{"formula": "intermetallic ScAgGa", "sg": "P-6m2", "case": "-0.75% [1-100] uniaxial strain", "xc": "HSE", "remark": "without LO-TO splitting", "highest zone-center phonon frequency [cm⁻¹]": 216}
{"formula": "ordered Ta5Mo0.5W0.5", "sg": "C2/m", "case": "under biaxial strain of +1.5% in the (001) plane, other dimensions fixed", "xc": "GGA-PBEsol", "remark": "without LO-TO splitting", "highest zone-center phonon frequency [cm⁻¹]": 193}
{"formula": "Li2YSbTe2Se2", "sg": "P2/m", "xc": "r²SCAN", "formation energy [eV per atom]": -1.13}
{"formula": "NaBaAgSnS4", "sg": "I-4", "xc": "HSE", "calculated band gap [eV]": 2.29}
{"formula": "intermetallic ZrTaV10", "sg": "C2/m", "xc": "optB88-vdW", "remark": "doubtful: it includes the strain energy of another functional's geometry", "formation energy [eV per atom]": 0.08}
{"formula": "ZnNbF6 (zinc niobium fluoride)", "sg": "P312", "case": "+1.6% equibiaxial strain in (0001)", "xc": "PET-OMAD-S (machine-learned potential)", "volume [Å³ per atom]": 13.3}
{"formula": "intermetallic InCu5Sn2", "sg": "Amm2", "xc": "MACE-MPA-0 (machine-learned potential)", "formation energy [eV per atom]": 0.10}
{"formula": "ScTlGeBr6", "sg": "P312", "xc": "MGGAC", "remark": "doubtful", "mean electron effective mass [electron masses]": 3.55}